Simulation summary

Q: What does rev-vdW-DF2 give for an isolated Hf atom on pristine W<sub>2</sub>N(001) (tetragonal, prototype β-Mo<sub>2</sub>N) (remark: the same calculation in r2SCAN+rVV10 missed its lab check on metal adatoms; the surface is metastable, as it has a lower form; one such structure, met by chance)?
A: The E<sub>ads</sub> (free-atom reference) after it has entered or rearranged the surface is -6.940 eV.

Task: estimate the r2SCAN+rVV10 result for one Hf atom adsorbed on the (111) face of TiN terminated by NH in place of every atom of the next N plane (remark: this method missed its lab check on metal adatoms; an idealized termination; one such structure, met by chance).
Answer: E<sub>ads</sub> (free-atom reference) after it has entered or rearranged the surface -7.585 eV

Task: estimate the r2SCAN+rVV10 result for an individual tungsten atom adsorbed on the (100) surface of copper under an equibiaxial compressive strain of 3% (remark: this method missed its lab check on metal adatoms; functionals disagree on its spin; one such structure, met by chance).
Answer: E<sub>ads</sub> (free-atom reference) after it has entered or rearranged the surface -4.844 eV

Task: estimate the r2SCAN+rVV10 result for an isolated Mo adatom on Al(111) with 25% Si in the top layer (remark: this method missed its lab check on metal adatoms; probably depends on the cell's size; the added element's arrangement is assumed; one such structure, met by chance).
Answer: E<sub>ads</sub> (free-atom reference) after it has entered or rearranged the surface -3.986 eV

Task: estimate the r2SCAN+rVV10 result for a single Ni adatom on Mg(0001) (remark: this method missed its lab check on metal adatoms; one such structure, met by chance).
Answer: E<sub>ads</sub> (free-atom reference) after it has entered or rearranged the surface -4.267 eV

Q: What does r2SCAN+rVV10 give for a single Sn adatom on bare InAs(110) (remark: this method missed its lab check on metal adatoms; one such structure, met by chance)?
A: The E<sub>ads</sub> (free-atom reference) after it has entered or rearranged the surface is -2.930 eV.